Q: What does PBEsol on HSE06 geometries give for Pd on Al's site in α-Al2O3 (space group R-3c) (charge -1, spin 1, about C3 symmetry)?
A: The net spin on all the Al atoms is 0.01 electrons, the net spin on all the O atoms is 0.73 electrons and the net spin on all the Pd atoms is 1.26 electrons.

Q: What does r2SCAN on HSE06 geometries give for Ge on Al's site next to a vacancy of N in wurtzite AlN (space group P63mc) (charge -3, spin 1/2, about Cs symmetry, nucleus: Al with 4 N at 1.83 to 2.02 Å, 2.77 Å from the atom with the most spin)?
A: The net spin on the atom (in its Voronoi cell) is -0.004 electrons.

Task: estimate the transition-state theory on rev-vdW-DF2//r2SCAN+rVV10 result for the etch step (*Ge)(*GeH)2GeF + HCl(g) → (*GeH)2GeClF + *GeH (HCl breaking the Ge-Ge back bond) on Ge(110):H (1 H per top Ge) (computational cell spanning 1.36 nm² in the surface plane) (remark: r2SCAN+rVV10 missed its lab check on barriers).
Answer: log10 of the rate of crossing the barrier in s⁻¹ (from the gas at 1 Torr, per free site, 25 °C) -19.4, log10 of the rate of crossing the barrier in s⁻¹ (from the gas at 1 Torr, per free site, 250 °C) -9.6, log10 of the rate of crossing the barrier in s⁻¹ (from the gas at 1 Torr, per free site, 600 °C) -4.3, log10 of the rate constant of crossing the barrier in s⁻¹ (from the adsorbed state, 25 °C) -14.7, log10 of the rate constant of crossing the barrier in s⁻¹ (from the adsorbed state, 250 °C) -3.1 and log10 of the rate constant of crossing the barrier in s⁻¹ (from the adsorbed state, 600 °C) 3.1

Q: What does ωB97X-D3(BJ) give for the Ta(OH)F$_4$ + H$_2$O → Ta(OH)$_2$F$_3$ + HF protolysis transition state in the gas phase (on the singlet potential energy surface)?
A: The magnitude of the imaginary frequency is 77 cm-1 and the total Hirshfeld charge on the first reactant's atoms is -0.04 e.

Q: What does ωB97X-D3(BJ) give for the gas-phase protolysis Ga(CH3)3 + CH3CH(CH3)OH → Ga(CH3CH(CH3)O)(CH3)2 + CH4?
A: The Ga-C distance (reacting bond in the first reactant) is 1.97 Å, the Ga-C Mayer bond order (reacting bond in the first reactant) is 1.03, the Hirshfeld charge on the Ga in the first reactant is 0.52 e, the H-O distance (reacting bond in the second reactant) is 0.96 Å and the H-O Mayer bond order (reacting bond in the second reactant) is 0.98.

Task: estimate the r2SCAN on HSE06 geometries result for Hf incorporated on the La sublattice next to Zr incorporated on the La sublattice in A-type La$_2$O$_3$ (charge +1, spin 1/2, about Cs symmetry, nucleus: La with 7 O at 2.39 to 2.65 Å, 4.0 Å from the atom with the most spin, mean of 2 alike) (remark: this charge is never the stable one; the isotropic part lacks core polarization).
Answer: isotropic ¹³⁹La hyperfine coupling a 18.2 MHz and axial ¹³⁹La hyperfine coupling b (A∥ = a + 2b) 0.52 MHz

Q: What does r2SCAN on HSE06 geometries give for W incorporated on the Hf sublattice next to an O vacancy in monoclinic HfO$_2$ (space group P2$_1$/c, no. 14) (charge +2, spin 1, on the O site with 3 Hf at a mean 2.08 Å, about C1 symmetry, nucleus: O with 1 W at 2.00 Å and 2 Hf at 2.12 to 2.14 Å, 2.0 Å from the atom with the most spin) (remark: the sign means little, as η is near 1)?
A: The quadrupole coupling eQVzz/h of ¹⁷O is 2.84 MHz.

Q: What does rev-vdW-DF2 give for Al(C2H5)3 adsorbed on Al/Ni-terminated NiAl(110) precovered with 1.2 iPr-dad per nm² (1.64 nm² cell, iPr-dad: 1,4-diisopropyl-1,4-diazabutadiene)?
A: The net Bader charge on the adsorbate is -0.21 e, the work function change on adsorption is 0.11 eV and the highest harmonic wavenumber of the adsorbate is 3013 cm-1.

Q: What does DFT (r2SCAN) give for Ir migration by the vacancy mechanism in TaC (space group Fm-3m) (on Ta's site, paired with a vacancy of Ta, rich limits set by the pure elements or spontaneous vacancies, ignoring other compounds) (remark: this method missed its lab check; diffusion in real samples may be far faster)?
A: The activation energy of diffusion with equilibrium vacancies (Ta-rich) is 6.91 eV and the activation energy of diffusion with equilibrium vacancies (C-rich) is 6.28 eV.

Q: What does hybrid DFT (HSE06) give for Ge incorporated on the Y sublattice next to Hf incorporated on the Y sublattice in cubic Y$_2$O$_3$ (space group Ia-3, no. 206) (charge -1, spin 1/2, on the Y site with 6 O at a mean 2.28 Å and the Y site with 6 O at a mean 2.28 Å, about C1 symmetry, nucleus: O with 3 Y at 2.14 to 2.21 Å, 3.39 Å from the atom with the most spin)?
A: The principal ¹⁷O hyperfine value (smallest in size) is -9.87 MHz, the principal ¹⁷O hyperfine value (middle in size) is -9.92 MHz, the principal ¹⁷O hyperfine value (largest in size) is -15.9 MHz and the core-polarization part of the isotropic ¹⁷O hyperfine coupling is 1.39 MHz.

Q: What does DFT (PBEsol) give for the band of the Si-O stretch of OH bonded to Si (mixed with the motion of the slab's own bonds; the lower in wavenumber of 2 such; 3 modes per cell) on OH-terminated amorphous SiO$_2$ (4.1 OH nm⁻²) (cell covering 1.5 square nanometres) (remark: not checked against measurements; one small patch, and a learned potential made the glass; rough, from few k-points)?
A: The infrared intensity (per cell, summed over both in-plane directions) is 690 km/mol.

Q: What does DFT (r2SCAN) give for an O atom (bonded to 1 Ga and 3 Zn; 3.90 Å from the defect) at interstitial H (charge -1; as H on metal; nearest metals Ga at 1.6 Å, Zn at 2.2 Å, Ga at 2.5 Å, Zn at 2.9 Å and Zn at 3.0 Å) in non-crystalline Ga-Zn oxide of metal composition Ga:Zn = 1:1 (remark: such values missed their lab check; a learned potential made the glass; usually not the lowest form at this charge)?
A: The quadrupole coupling C_Q of ¹⁷O is 2.60 MHz and the field-gradient asymmetry η is 0.17.